RhPt3Sb8 [R-3, #148], neutral Sb monovacancy (next to 3 Pt and 1 Sb), 24 atoms per supercell, pure elements as reference by WC -> E_f 2.9 eV
pyrochlore Nd2Pt2O7 by r2SCAN-L -> highest spin moment of any atom 2.776 Bohr magnetons
Sn2Si3 [Cm, #8], neutral interstitial H, cell size N_atoms = 30 by LDA -> electronic DOS in a window of about ±0.4 eV centered on the Fermi energy 0.147 states/eV per atom
ScInSe2 [R-3m, #166], (11-20) surface plane, 7.7 Å thick by MS2 -> ionisation energy 4.6 eV
Rh3CoGa4 [P4/mmm, #123], (1 1 0) surface plane, 8.4 Å thick by r2SCAN -> average nearest-neighbor distance 2.515 Å, separation of the film's two opposite outermost atomic planes 6.580 Å, min. internuclear distance 2.420 Å
CaIrSn [P-62m], (10-10) surface, 18.6 Å film by MACE-MPA-0 (machine-learned potential) -> surface energy γ 1.0 J m-2
Zr6Ga2Al [P-62m, #189], (10-10) surface plane, 13.0 Å thick by r2SCAN+SOC -> theoretical band gap 0.0 eV
W2Sb3 [C2/m, #12] by r2SCAN -> average distance between W and its 8 nearest neighbours 2.800 Å
Pb6Se5 [C2/m, #12], Pb-site Bi (site 2 of 2), 1 out of 18 by HSE06 (remark: doubtful: the cells may differ in a second way, such as a distortion that only some of them made, so their differences needn't come from the stated change) -> electronic DOS in a window of about ±0.4 eV centered on the Fermi energy 0.186 states/eV per atom
MnGaGe [P4/nmm, #129], Ga-site Cu, 1 out of 8 by PBEsol+DMFT -> maximum PM-phase persistent d-shell moment 2.040 Bohr magnetons, highest instantaneous on-site magnetic moment of the d electrons 2.642 Bohr magnetons
VMoNbS6, 2D sheet by r2SCAN -> EA 5.9 eV
Sc4RuCo [I422], (100) surface, 15.6 Å film by PBEsol -> surface energy γ 1.4 J m-2
Pd6NiAl2, slab model of the (001) surface, ~12 Å thick ({110} of the parent tetragonal lattice), outermost Al replaced by In by r2SCAN -> electronic DOS in a window of about ±0.2 eV centered on the Fermi energy 0.565 states/eV per atom
CoPtSi [F-43m], neutral Si-on-Pt antisite, 24-atom cell, from the pure elements by PBEsol -> E_f 1.2 eV
Ru2ZnAl3 [P4/mmm, #123], Zn-site Ag, 1 out of 4 by r2SCAN (remark: doubtful) -> electronic DOS in a window of about ±0.4 eV centered on the Fermi energy 0.289 states/eV per atom
La2Cu4AlSn3 [C222, #21], Sn-site Ga (4-fold site), 1 out of 9 by r2SCAN -> energy of substitution 0.1 eV
SrCuGe [I41md, #109], (1 1 0) surface plane, 12.1 Å thick by SG4 -> electronic DOS in a window of about ±0.2 eV centered on the Fermi energy 0.629 states/eV per atom
beta-beryllium oxide, Be-site Fe, 1 out of 16 by r2SCAN -> energy of substitution 5.0 eV
Pb3SnSe2Te2 [R3m], I substituting for Te (next to 6 Pb), 1 in 8 by r2SCAN -> energy of substitution 0.3 eV
PdCu4Ni2 [P-1, #2] by MACE-MPA-0 (machine-learned potential) -> average volume per atom 12 Å³/atom
WN (tungsten mononitride) [Pm-3m, #221], (1 1 0) surface plane, 3.9 Å thick by r2SCAN+SOC -> electronic DOS in a window of about ±0.2 eV centered on the Fermi energy 0.666 states/eV per atom
Nb3Ir [Pm-3n], Li substituting for Nb, 1 in 24 by rev-vdW-DF2 -> electronic DOS in a window of about ±0.4 eV centered on the Fermi energy 0.742 states/eV per atom
BaMo6Te8 [R-3, #148], neutral interstitial C, cell size N_atoms = 30 by r2SCAN -> largest displacement of a host atom 0.846 Å
Rb2SrSn2Se4 [C2/m], (010) surface, 8.4 Å film by HSE06 -> surface energy γ 0.2 J m-2
CaTe3O8 [C2/c, #15], O-site Se (site 2 of 4), 1 out of 16 by r2SCAN+D3(BJ)-ATM -> energy of substitution 3.5 eV
Fe5CoRh2 [I4/mmm, #139] by PET-OMat-S (machine-learned potential) -> B0 185 GPa
KHfBr2Cl [Cmcm] by PBEsol -> average volume per atom 28 Å³/atom
MnFe7 [I4/mmm] by r2SCAN (remark: doubtful) -> shear modulus (VRH average) 73.16 GPa, aggregate Young's modulus Y (VRH) 190.1 GPa, second-order elastic constant C11 276.5 GPa, second-order elastic constant C12 55.73 GPa, second-order elastic constant C13 135.7 GPa, second-order elastic constant C33 213.4 GPa
NbMo2Se6 [Cm, #8] by GFN1-xTB (tight binding) -> electronic DOS in a window of about ±0.4 eV centered on the Fermi energy 0.601 states/eV per atom
CaS2 (calcium disulfide) [Immm, #71] by GAM -> B0 44 GPa
TiAuAl [P63/mmc, #194], (11-20) surface plane, 6.6 Å thick by r2SCAN -> electronic DOS in a window of about ±0.2 eV centered on the Fermi energy 0.984 states/eV per atom
InSb2O4Cl [P4/mmm, #123] by rMS-RPBEl -> theoretical band gap 1.1 eV